Computed values

- iron cobalt boride (FeCoB2) [I-4m2], -2.25% (001) biaxial strain, out-of-plane dimension fixed: PBE density of states N(E) averaged over approximately EF ± 0.2 eV 0.526 states/eV per atom, spin polarisation of the electronic states near the Fermi level -45.02 %, largest atomic spin magnetic moment 1.500 μ_B, energy difference ΔE with respect to the unstrained lattice 16.84 meV atom⁻¹, mean in-plane stress (negative in compression) -15.65 GPa
- AlB2-type niobium diboride: PBE density of states N(E) averaged over approximately EF ± 0.2 eV 0.341 states/eV per atom, average Fermi velocity 8.166 10⁵ m/s
- ordered ReSe0.5Te1.5 [P3m1]: PBE density of states N(E) averaged over approximately EF ± 0.2 eV 0.982 states/eV per atom, spin polarisation of the electronic states near the Fermi level 6.45 %, largest atomic spin magnetic moment 0.547 μ_B
- NbSe2SnTe2, nanosheet, in-plane εxx = εyy = +1.2%: MS2 density of states N(E) averaged over approximately EF ± 0.2 eV 0.420 states/eV per atom
- Co3Ni3Cu2 [Pmm2], +1% biaxial strain in the (100) plane: PBEsol density of states N(E) averaged over approximately EF ± 0.2 eV 1.100 states/eV per atom, spin polarisation of the electronic states near the Fermi level -68.04 %, largest atomic spin magnetic moment 1.662 μ_B, energy difference ΔE with respect to the unstrained lattice 2.590 meV atom⁻¹, mean in-plane stress (negative in compression) 3.946 GPa
- FeNO2Sr [P4/mmm]: r2SCAN density of states N(E) averaged over approximately EF ± 0.2 eV 0.432 states/eV per atom, spin polarisation of the electronic states near the Fermi level 46.45 %, largest atomic spin magnetic moment 2.850 μ_B
- intermetallic Fe2CoNi [R3m]: PBE density of states N(E) averaged over approximately EF ± 0.2 eV 1.151 states/eV per atom, average Fermi velocity 2.324 10⁵ m/s, spin polarisation of the electronic states near the Fermi level -67.96 %, largest atomic spin magnetic moment 2.548 μ_B
- intermetallic NbW2Mo3 [C2/m], ε_biax = +1.6% in the (001) plane: PBE density of states N(E) averaged over approximately EF ± 0.2 eV 0.492 states/eV per atom
- intermetallic CoCu [Pm-3m]: r2SCAN density of states N(E) averaged over approximately EF ± 0.2 eV 0.825 states/eV per atom, average Fermi velocity 3.621 10⁵ m/s, spin polarisation of the electronic states near the Fermi level -65.60 %, largest atomic spin magnetic moment 1.886 μ_B
- MnP-type chromium phosphide, ε_biax = -4.5% in the (100) plane: r2SCAN density of states N(E) averaged over approximately EF ± 0.2 eV 0.603 states/eV per atom, energy difference ΔE with respect to the unstrained lattice 65.89 meV atom⁻¹, mean in-plane stress (negative in compression) -20.57 GPa
- As2GaIn2N [P3m1]: LDA density of states N(E) averaged over approximately EF ± 0.2 eV 0.176 states/eV per atom
- tungsten vanadium nitride (W4VN5) [I4/m]: PBEsol density of states N(E) averaged over approximately EF ± 0.2 eV 0.542 states/eV per atom, spin polarisation of the electronic states near the Fermi level 54.57 %, largest atomic spin magnetic moment 1.733 μ_B
- intermetallic Co2AgAl [Fm-3m]: LAK density of states N(E) averaged over approximately EF ± 0.2 eV 0.650 states/eV per atom, average Fermi velocity 4.271 10⁵ m/s, spin polarisation of the electronic states near the Fermi level -51.57 %, largest atomic spin magnetic moment 1.475 μ_B
- ordered Sn0.125Ge0.75Si0.125 [Cm]: LDA density of states N(E) averaged over approximately EF ± 0.2 eV 0.046 states/eV per atom
- intermetallic WMo2 [Fmmm]: PBE density of states N(E) averaged over approximately EF ± 0.2 eV 0.549 states/eV per atom, average Fermi velocity 7.535 10⁵ m/s, modulus of rigidity (Hill average) 127.2 GPa, VRH Young's modulus 330.6 GPa, Drude ħω_p (rms average over x, y and z) 7.720 eV, orientation-averaged ρλ product 7.219 10⁻¹⁶ Ω m²
- AsMo6Si [Pm-3]: r2SCAN density of states N(E) averaged over approximately EF ± 0.2 eV 0.473 states/eV per atom